* coincidence interface of IrAl(110) with Ta-terminated WC-type TaN(0001), periodic interface cell with 9:16 surface cells, 5.9° between the lattices, TaN strain -0.4% × -4.2%: r²SCAN (remark: this method missed its lab check; an idealized interface; the partner is strained, as a thick film wouldn't be; its electronic or magnetic state is unsure) thermodynamic work of adhesion 4.76 J/m²
* dissociative electron capture by Hf(SH) to form Hf + SH⁻ in the gas phase: r²SCAN-D4//ωB97X-D3(BJ) (remark: not checked against measurements; an atom's spin-orbit lowering may be too small; the neutral has a lower form) thermochemical threshold Eth(0 K) 1.62 eV
* Ru vacancy in a stack of amorphous HfO2 between Ru(0001) electrodes, located in the electrode at a distance of 4.2 Å from interface #1, CN = 12 (Ru), areal concentration 10.5×10¹³ cm⁻²: HSE06 (remark: one site in one model; run without spin; a hybrid's energy for a metal is a doubtful reference; not checked against measurements) formation energy at the electrode's Fermi level (against hcp Ru) 2.98 eV
* amorphous In-Ga-Zn oxide (In:Ga:Zn = 2:1:1), O atom (bonded to 4 In; 2.78 Å from the defect) at an O vacancy (charge 0; the missing O was bonded to 4 In; nearest metals In at 1.9 Å, In at 2.2 Å, In at 2.6 Å, In at 2.7 Å and Zn at 3.2 Å): LAK on r²SCAN geometries (remark: such values missed their lab check; a learned potential made the glass) nuclear quadrupole coupling constant C_Q of ¹⁷O -1.72 MHz
* amorphous InGaO_x (In/Ga = 1/2), O atom (bonded to 3 In and 1 Ga at 1.94 to 2.36 Å), non-defective cell, melt-quench realization 1: r²SCAN with semicore states (remark: such values missed their lab check; a learned potential made the glass; the sign means little, as η is near 1) nuclear quadrupole coupling constant C_Q of ¹⁷O -2.81 MHz
* gaseous Ru(Me-amd)(CO)2, name: dicarbonyl(N,N'-dimethylacetamidinato)ruthenium: ωB97M-V//ωB97X-D3(BJ) (remark: a ground state's spin is unsure) energy of the relaxed cation relative to the cation at the neutral geometry -0.30 eV
* alpha-quartz SiO2 (P3221), C on O's site next to interstitial F, charge -1, C1 symmetry, atom: the defect's C, with 1 F and 2 Si as neighbours: r²SCAN Einstein wavenumber ν̃_E in the stiffest direction with the remaining atoms held fixed 1113 cm-1, Einstein-oscillator wavenumber ν̃_E for one atom vibrating along its second-stiffest axis in an otherwise rigid lattice 813 cm-1, Einstein wavenumber along the softest principal axis (all other atoms fixed) 308 cm-1
* NiSi (Pnma), randomly placed Ge atoms on Si sites, 12.0 per 100 lattice sites, or 24% of the Si sites: PBEsol typical Ge–Ge NN distance 3.16 Å, typical nearest-neighbor distance from Ge to Si 2.71 Å, typical nearest-neighbor distance from Ge to Ni 2.32 Å, typical Si–Si NN distance 2.67 Å, typical nearest-neighbor distance from Si to Ni 2.27 Å, typical Ni–Ni NN distance 2.64 Å
* single Rh adatom on the Rh(111) surface: PBEsol (remark: the same calculation in r2SCAN+rVV10 missed its lab check on metal adatoms; functionals disagree on its spin) adatom binding energy relative to the free atom (negative = bound) -4.954 eV
* interstitial H in the SiO2/Si(110) interface region, 0.1 Å into Si, measured from interface 2, 2 Si bonds (q = +1), 1 Si bonds (q = -1): HSE06 (remark: one site in one model; its depth differs with its charge) total spin moment in charge state +1 0.00 μB, shortest bond length of the H atom, to Si, charge state +1 1.583 Å, partial charge of the hydrogen atom from intrinsic atomic orbitals, charge state +1 -0.16 e
* In1 Na2 (C222_1, #20), r2SCAN-relaxed structure, a < c < b: r²SCAN+SOC + Boltzmann transport with a constant relaxation time (remark: the same calculation in r2SCAN missed its lab check on Hall coefficients for a constant mean free path; its Fermi surface is small, so slight doping could change this greatly) ordinary low-field Hall coefficient RH for B ∥ a at 295 K (negative for electrons) -184 ×10⁻¹⁰ m³/C, ordinary Hall coefficient R0 at 295 K in a weak field parallel to b (negative for electron-like carriers) -372 ×10⁻¹⁰ m³/C, ordinary Hall coefficient R0 in the low-field limit (T = 295 K, H ∥ c, negative for electrons) -529 ×10⁻¹⁰ m³/C, orientationally averaged weak-field ordinary Hall coefficient at 295 K -361 ×10⁻¹⁰ m³/C
* initially clean Cu(110) after adsorption of 5.6 H atoms per nm², reaction H(g) → H(surface), 0.72 nm² surface cell: r²SCAN+rVV10 (remark: this method missed its lab check) average ΔE of reaction over the coverage range from zero to the present coverage -2.64 eV
* Al(CH3CH(CH2)CH3)2(dmap) adsorbed on Al/Ni-terminated NiAl(110), dmap: 1-dimethylamino-2-propoxide: detailed balance with unit sticking on r²SCAN+rVV10//rev-vdW-DF2 (remark: the same calculation in rev-vdW-DF2 missed its lab check on binding energies) desorption rate constant at 200 °C, log10(k/s⁻¹) -1.1, desorption rate constant at 300 °C, log10(k/s⁻¹) 2.4, desorption rate constant at 400 °C, log10(k/s⁻¹) 4.9
* beta-Si3N4 (P63/m), B on Si's site next to Si on N's site, charge +2, C1 symmetry: HSE06 at r²SCAN's lattice average B–N bond length over 2 bonds to the defect B 1.450 Å
* the gas-phase dissociation BMeI2⁺ (rearranged) → BI2 + CH3⁺: ωB97M-V//ωB97X-D3(BJ) (remark: not checked against measurements) dissociation energy (T = 0 K) 5.13 eV
* L12 MgAg3 (Pm-3m, #221), relaxed using the r2SCAN functional: HSE06 average Fermi velocity 15.4 ×10⁵ m/s
* P21/c Hf0.5Zr0.5O2 co-doped with 6.25% La and 3.12% Ti on the cation sublattice, charge-compensated by vacancies on 1.56% of O sites, cell and ions relaxed to zero stress, single Zr15Hf14La2TiO63 SQS cell: HSE06 on r²SCAN+rVV10 geometries (remark: not checked against measurements) calculated band gap (counting any defect levels) 4.36 eV
* rutile tin dioxide (P4_2/mnm, #136), Va_O center, charge +1, spin 1/2, about C2v symmetry, nucleus: Sn with 6 O at 2.05 to 2.08 Å, 3.78 Å from the atom with the most spin, mean of 2 alike: HSE06 Voronoi spin population of the atom 0.002 electrons, spin-up minus spin-down s occupation in the atom's PAW sphere 0.004 electrons
* the gas-phase dissociation Sb(NMe2)2⁻ → Sb(NMe2)⁻ + NMe2: ωB97M-V//ωB97X-D3(BJ) (remark: not checked against measurements) dissociation energy (T = 0 K) 2.13 eV
* slab model of the monoclinic Hf0.5Zr0.5O2 (011) surface (P21/c, free-standing, 8 cation layers), alternating planes of hafnium and zirconium, 2 by 1 cell, pristine surfaces: one-shot HSE06 on r²SCAN+rVV10 orbitals and geometries (remark: not checked against measurements) surface energy γ (mean of both faces) 1.55 J/m², E_rel (reference: bulk monoclinic P21/c) 453.6 meV per cation
* N2 molecule at an interstitial site in amorphous InGaZnO with an In:Ga:Zn ratio of 1:4:1, relative to N2 in the gas phase, Fermi level at the CBM, averaged over positions next to voids: HISS (remark: a learned potential made the glass; not checked against measurements; without dispersion) E_form, charge state 0 1.32 eV
* silicon (Fd-3m, #227), periodically ordered alloy containing 1 Ge_Si per 32 Si lattice sites, I-43m Si31Ge cell, zero net charge, (111)[11-2] shear deformation with all other strains free to relax: r²SCAN ΔV/V0 at shear strain γ = 21% -1.5 %, ΔV/V0 at shear strain γ = 24.5% -2.2 %, ΔV/V0 at shear strain γ = 28% -2.9 %, ΔV/V0 at shear strain γ = 31.5% -3.7 %, ΔV/V0 at shear strain γ = 33.2% -4.1 %, ΔV/V0 at shear strain γ = 34.1% -4.3 %
* gaseous ZrCpH3⁺, doublet, rearranged, cation of: (cyclopentadienyl)trihydridozirconium: ωB97X-D3(BJ) ZPE 2.907 eV
* W-Se vacancy pair on neighboring sites in free-standing single-layer 2H-WSe2: HSE06 (remark: such values missed their lab check) acceptor ionization energy (0/−1) 1.05 eV, charge-state transition level (0/−1) under the CBM 1.03 eV, Fermi-level position of the 0/-1 charge-state transition, with the vacuum level as zero -4.43 eV